DFT-r2SCAN predicts that P on Si's site next to interstitial C in 4H-SiC (space group P63mc) (4H polytype, charge 0, Cs symmetry) has a carbon–carbon bond distance in the defect centre of 1.403 Å, a shortest P–C bond length at the defect of 1.663 Å and a total spin moment m_spin of 1 μ_B.
DFT-r2SCAN predicts that a pair made of a C-on-Si substitution and a C-on-N substitution in beta-Si3N4 (q = -1, point group Cs) (remark: further local modes may be missing) has a carbon–carbon bond distance in the defect centre of 1.371 Å and a total spin moment m_spin of 0 μ_B.
r²SCAN+rVV10 gives a C atom (bonded to 2 C and S) of intact adsorbed PhSH on bare (111)-oriented copper surface (surface coverage 1.14 nm⁻²) a bond length d(C-C) of 1.40 Å, an internuclear distance of the carbon-sulfur bond of 1.78 Å and a perpendicular height above the outermost heavy atom of the adsorbate-free substrate of 2.8 Å.
RPBE at r²SCAN's lattice gives a pair made of a C-on-O substitution and a C-on-O substitution in m-HfO2 (q = -1, at one 4-coordinate O site and one 3-coordinate O site, point group C1) a carbon–carbon bond distance in the defect centre of 1.477 Å.
r²SCAN+rVV10 predicts that a C atom (in C7H8OSi; bonded to 2 C and Si) of the adsorbed product of the step O-H* + O-SiPh(OMe)2* → (O)2SiPh(OMe)* + MeOH (earlier: SiPh(OMe)3 binds at O-H and loses OMe as MeOH) on amorphous SiO2 with 4.1 OH groups/nm² (surface coverage 0.69 nm⁻²) (remark: one small patch, and a learned potential made the glass; the surface is metastable, as it has a lower form; the product may have lower forms) has a bond length d(C-C) of 1.40 Å, an internuclear distance of the carbon-silicon bond of 1.84 Å and a perpendicular height above the outermost heavy atom of the adsorbate-free substrate of 2.0 Å.
r²SCAN+rVV10 predicts that a C atom (bonded to 2 C and Bi; one of 3 alike) of gaseous triphenylbismuth (BiPh3) (isolated molecule) has a bond length d(C-C) of 1.39 Å and an internuclear distance of the carbon-bismuth bond of 2.25 Å.
PBEsol at r²SCAN's lattice predicts that a pair made of a C-on-O substitution and a C-on-O substitution in monoclinic ZrO2 (space group P2_1/c, no. 14) (q = -2, at one 4-coordinate O site and one 3-coordinate O site, point group C1) has a carbon–carbon bond distance in the defect centre of 1.506 Å.
r²SCAN+rVV10 predicts that a C atom (in a molecule with no bond to the surface; bonded to 2 C and N) of intact adsorbed aniline on hydroxylated (0001) surface of α-Al2O3 with a bridging OH density of 15.3 nm⁻² (surface coverage 0.73 nm⁻²) has a bond length d(C-C) of 1.40 Å, an internuclear distance of the carbon-nitrogen bond of 1.40 Å and a perpendicular height above the outermost heavy atom of the adsorbate-free substrate of 3.0 Å.
r²SCAN+rVV10 gives a C atom (in C10H9Ru; bonded to 2 C and Ru, and to Ru of the surface) of reacted RuCp2 (split into C10H9Ru (on Ru) and H (on Ru)) on bare (0001)-oriented ruthenium surface (surface coverage 0.99 nm⁻²) (remark: other products may be lower) a bond length d(C-C) of 1.45 Å, an internuclear distance of the carbon-ruthenium bond of 2.29 Å, a C(adsorbate)-Ru(surface) bond distance of 2.04 Å and a perpendicular height above the outermost heavy atom of the adsorbate-free substrate of 2.0 Å.